When a neutral silicon vacancy (site 2 of 3) in GeSi5C5Sn (space group P2) (24-atom cell) is calculated with DFT-HSE06, the theoretical ε(lowest unoccupied) − ε(highest occupied) is 0.000 eV. We ran sX-LDA on bismuth-site tungsten in Bi2Ge3O9 (space group P63/m) (1 in 4) and found that its theoretical ε(lowest unoccupied) − ε(highest occupied) is 2.176 eV, its net spin magnetization integrated over the cell is 3 μB and its highest spin moment of any atom is 2.414 μB. We ran r²SCAN+D3(BJ) on Sb substituting for S (site 4 of 4) in TaS4 (space group C2/c) (6.25% Sb) and found that its theoretical ε(lowest unoccupied) − ε(highest occupied) is 0.000 eV. When silicon-site bismuth (next to 3 Pt and 6 Zr) in ZrPtSi (space group P31m) (1 in 9) is calculated with optB88-vdW, the theoretical ε(lowest unoccupied) − ε(highest occupied) is 0.000 eV.